Computed values

## rhombohedral Ag1 Al1 Cu2 Y4 [R-3m, rhombohedral]
r²SCAN results
permittivity at 633 nm (ε1): -0.71
permittivity at 633 nm (ε2): 13

## Ta4NiP [I422]
r²SCAN results
permittivity at 633 nm (ε1): 3.6
permittivity at 633 nm (ε2): 20

## cubic Bi1 Ca1 Pd2 [Fm-3m, cubic]
r²SCAN results
permittivity at 633 nm (ε1): 15
permittivity at 633 nm (ε2): 22

## rhombohedral Au3 Hf2 Pt3 [R32, rhombohedral]
r²SCAN results
permittivity at 633 nm (ε1): 8.8
permittivity at 633 nm (ε2): 22

## tetragonal Nb1 Ta2 W1 [P4/mmm, tetragonal]
r²SCAN results
permittivity at 633 nm (ε1): -2.5
permittivity at 633 nm (ε2): 16

## monoclinic Ge1 Rh2 Y2 [C2/c, monoclinic]
r²SCAN results
permittivity at 633 nm (ε1): 0.62
permittivity at 633 nm (ε2): 16

## orthorhombic Al1 Dy1 Pt1 [Pnma, orthorhombic]
r²SCAN results
permittivity at 633 nm (ε1): -3.2
permittivity at 633 nm (ε2): 15

## hexagonal Au4 Mg6 Sr1 [P-6m2, hexagonal]
r²SCAN results
permittivity at 633 nm (ε1): -15
permittivity at 633 nm (ε2): 13

## Ta8N [P42/mnm]
r²SCAN results
permittivity at 633 nm (ε1): -0.30
permittivity at 633 nm (ε2): 21

## hexagonal lanthanum platinum bismuthide [P63mc, hexagonal]
r2SCAN+rVV10 results
permittivity at 633 nm (ε1): 4.5
permittivity at 633 nm (ε2): 28

## tetragonal C5 Ta1 Ti4 [I4/m, tetragonal]
r²SCAN results
permittivity at 633 nm (ε1): 12
permittivity at 633 nm (ε2): 16

## LaAu3Ga7 [R-3c]
r²SCAN results
permittivity at 633 nm (ε1): -7.3
permittivity at 633 nm (ε2): 34

## cubic Cu1 In1 Ni1 Pt1 [F-43m, cubic]
r²SCAN results
permittivity at 633 nm (ε1): -5.2
permittivity at 633 nm (ε2): 15

## ZrAl3-type Pd3Tl
r²SCAN results
permittivity at 633 nm (ε1): -12
permittivity at 633 nm (ε2): 21

## Rh2ZnSn4 [R-3m]
r²SCAN results
permittivity at 633 nm (ε1): -2.4
permittivity at 633 nm (ε2): 13

## hexagonal Ga1 Nb1 Ni1 [P-6m2, hexagonal]
r²SCAN results
permittivity at 633 nm (ε1): 7.7
permittivity at 633 nm (ε2): 27